Simulation summary

At the DD-PBE0 level, titanium replacing iridium (Ti$_{Ir}$) in cubic K$_{2}$NaIrH$_{6}$ [Fm$\bar{3}$m] (on 1 of 4 sublattice sites) shows a calculated energy gap between occupied and unoccupied states of 4.364 eV, a net magnetic moment of the simulation cell (spin only) of 1 Bohr magnetons and a highest spin magnetic moment among all atomic sites of 0.868 Bohr magnetons.
At the BLYP level, the tetragonal RhAuIn$_{4}$ (101) surface [P4/mmm] (slab thickness = 14.8 Å) shows a calculated band gap of 0.00 eV.
At the HSE06 level, a neutral tin vacancy defect (Vac$_{Sn}$) in a sheet of PdSnSe$_{4}$ (simulation box of 36 atoms) shows a calculated maximum gap around the Fermi energy of 0.747 eV and a calculated energy gap between occupied and unoccupied states of 0.747 eV.
According to HSE06, neutral hydrogen in an interstitial position (H$_{i}$) in hexagonal Mo$_{3}$VS$_{6}$Se$_{2}$ [P$\bar{6}$m2] (simulation box of 36 atoms) (remark: doubtful) has a net magnetic moment of the simulation cell (spin only) of 0.500 Bohr magnetons and a highest spin magnetic moment among all atomic sites of 0.254 Bohr magnetons.
At the HSE06@PBE level, an ultrathin sheet of Al$_{6}$TeSe$_{5}$ shows an electron affinity χ of 2.96 eV.
At the r2SCAN level, the trigonal ScHf$_{3}$C$_{2}$S$_{2}$ (11$\bar{2}$0) surface [P3m1] (slab thickness = 5.0 Å) shows a surface energy per unit area of 2.41 J/m^2.
According to MS1, bismuth replacing tin (Bi$_{Sn}$) in orthorhombic Ag$_{2}$FeSnS$_{4}$ [Fmm2] (on 1 of 4 sublattice sites) (remark: doubtful: it includes the strain energy of another functional's geometry) has an energy of substitution of 1.13 eV.
According to HSE12, the tetragonal CuAlSe$_{2}$ (101) surface [P4$_{2}$/m] (slab thickness = 8.3 Å) has a calculated lowest direct band-gap energy E$_{dir}$ of 3.460 eV. Experiment gives bulk CuAlSe2 (chalcopyrite, I-42d) a band gap of 2.71 eV.
At the HSE06 level, the tetragonal PtNi$_{8}$ (100) surface [I4/mmm] (slab thickness = 3.7 Å) (remark: doubtful: the cells may be in different spin or electronic states, so their differences needn't come from the stated change) shows a work function φ of 4.09 eV.
At the HSE06 level, platinum replacing gold (Pt$_{Au}$) (5-fold site) in orthorhombic Sr$_{2}$Au$_{3}$Sn$_{4}$Ge [C222] (on 1 of 9 sublattice sites) shows an average DOS within approximately ±0.4 eV of the Fermi level of 0.295 states/eV per atom.
According to r2SCAN-L, trigonal TiNiAl$_{2}$ [P3m1] has an average DOS within approximately ±0.4 eV of the Fermi level of 0.666 states/eV per atom.
According to r2SCAN, the rhombohedral Pd$_{3}$Zn$_{2}$Al$_{2}$ (10$\bar{1}$1) surface [R$\bar{3}$m] (slab thickness = 10.8 Å) has an avg. NN distance r$_{NN}$ of 2.496 Å, a film thickness measured between the outermost atomic centers of 9.641 Å and a minimum distance between any two atoms of 2.410 Å.
At the r2SCAN+SOC level, the tetragonal BaAg$_{2}$Sb$_{2}$ (110) surface [P4/nmm] (slab thickness = 7.2 Å) shows an average DOS within approximately ±0.2 eV of the Fermi level of 0.534 states/eV per atom.
According to PBEsol, the orthorhombic Zr$_{3}$B$_{4}$ (100) surface [Immm] (slab thickness = 8.0 Å) has a work function φ of 3.49 eV.
According to LDA, the cubic TiRuRhZn (110) surface [F$\bar{4}$3m] (slab thickness = 6.4 Å) has a work function φ of 4.69 eV.
At the r2SCAN+rVV10 level, the L10 NiFe (110) surface (slab thickness = 7.0 Å) shows an average DOS within approximately ±0.2 eV of the Fermi level of 0.925 states/eV per atom, a spin polarization around the Fermi energy of -69.59 % and a highest spin magnetic moment among all atomic sites of 3.132 Bohr magnetons.
According to PBEsol, a neutral Al vacancy (site 5 of 5) in Pt2Cu4Al9 [R3] (30-atom cell, from the pure elements) has a defect formation energy of 1.34 eV.
At the LDA level, orthorhombic Li$_{2}$ZrCoCu$_{2}$Al$_{3}$ [Amm2] (remark: doubtful: it includes the strain energy of another functional's geometry) shows an E$_{f}$ of -0.26 eV per atom.
At the OFR2 level, orthorhombic Co$_{5}$Al$_{5}$Ga [Imm2] (remark: doubtful: it includes the strain energy of another functional's geometry) shows an E$_{f}$ of -0.51 eV per atom.
At the HSE06 level, the perovskite MnTiO$_{3}$ (001) surface (slab thickness = 10.2 Å) (remark: not the ground state) shows an electron affinity χ of 3.08 eV.
According to HSE06, CaPb4S5 [I4/m] has a calculated maximum gap around the Fermi energy of 1.658 eV and a calculated energy gap between occupied and unoccupied states of 1.658 eV.
At the LDA level, a neutral tin vacancy defect (Vac$_{Sn}$) (site 1 of 3) in trigonal SnSi$_{3}$ [P3m1] (36-atom supercell, Si-rich conditions) (remark: doubtful: it includes the strain energy of another functional's geometry) shows a defect formation energy of 3.57 eV.
At the PBEsol level, trigonal HgBiAs [P3m1] shows an average DOS within approximately ±0.4 eV of the Fermi level of 0.326 states/eV per atom.
At the DD-RSH-CAM level, tetragonal In$_{4}$AlP$_{3}$Sb$_{2}$ [I$\bar{4}$m2] shows a calculated maximum gap around the Fermi energy of 0.825 eV and a calculated energy gap between occupied and unoccupied states of 0.825 eV.
At the r2SCAN level, the tetragonal Y$_{4}$CS$_{3}$ (100) surface [I4/mmm] (slab thickness = 10.8 Å) shows an avg. NN distance r$_{NN}$ of 2.547 Å, a film thickness measured between the outermost atomic centers of 8.507 Å and a minimum distance between any two atoms of 2.346 Å.
At the r2SCAN level, aluminum replacing germanium (Al$_{Ge}$) (site 2 of 3) in orthorhombic TiGe$_{3}$O$_{8}$ [Pmmm] (on 1 of 9 sublattice sites) shows an energy of substitution of -1.95 eV.
According to PBEsol, the orthorhombic FeB$_{4}$ (001) surface [Pnnm] (slab thickness = 6.0 Å) has a magnetization M of 0.10 μ_B/atom.
At the r2SCAN level, a neutral zinc vacancy defect (Vac$_{Zn}$) (4-fold site) in tetragonal SrZn$_{3}$Ga [I4mm] (25-atom supercell, referenced to the pure elements) shows a defect formation energy of 0.94 eV.
At the PBEsol level, oxygen replacing fluorine (O$_{F}$) in rhombohedral SrMnF$_{6}$ [R$\bar{3}$m] (on 1 of 24 sublattice sites) shows a net magnetic moment of the simulation cell (spin only) of 11 Bohr magnetons and a highest spin magnetic moment among all atomic sites of 2.475 Bohr magnetons.
At the HSE06 level, lithium replacing lead (Li$_{Pb}$) (site 1 of 3) in triclinic Pb$_{3}$CdSn$_{2}$Se$_{6}$ [P1] (on 1 of 6 sublattice sites) (remark: doubtful: it includes the strain energy of another functional's geometry) shows an energy of substitution of -0.65 eV.
According to r2SCAN, the (100) surface of VWAsP [Pmn21] (9.8 Å film) has an average DOS within approximately ±0.2 eV of the Fermi level of 0.596 states/eV per atom.
According to PBEsol, orthorhombic Nb$_{16}$CuPt [Cmmm] has an incompressibility of 191 GPa.